DFT results

Calculations on HfMoN (#129) with r²SCAN yield a ΔHf of -1.28 eV atom⁻¹.
With r²SCAN, we obtain for Ti3Zn (#221) a ΔHf of -0.11 eV atom⁻¹.
With r²SCAN+rVV10, we obtain for Rb2SiCl6 (#225) a ΔHf of -1.86 eV atom⁻¹.
Calculations on Na2Ti2O5 (C2/m) with r²SCAN yield a ΔHf of -2.86 eV atom⁻¹. In the lab, Na2Ti2O5 (orthorhombic) shows a formation enthalpy of -2.9247 eV/atom (298.15 K).
Calculations on CsCu2Cl3 (#63) with r²SCAN+rVV10 yield a ΔHf of -1.21 eV atom⁻¹.
Calculations on LiCu3Si (R3m) with r²SCAN yield a ΔHf of -0.13 eV atom⁻¹.
With HSE06, we obtain for Na3Ca3AlAs4 (#186) a ΔHf of -0.97 eV atom⁻¹.
Calculations on CaSiP2 (#122) with r²SCAN yield a ΔHf of -0.80 eV atom⁻¹.